DFT results

single K atom on free-standing graphene with a six-atom vacancy (one ring removed) whose 6 edge atoms are each terminated by one H, at the highest point of the minimum-energy path through the sheet | r2SCAN+rVV10 (remark: the spin state depends on the k-mesh) | atomic moment of potassium by Hirshfeld analysis: 0.01 μ_B | total magnetisation: 0.65 μ_B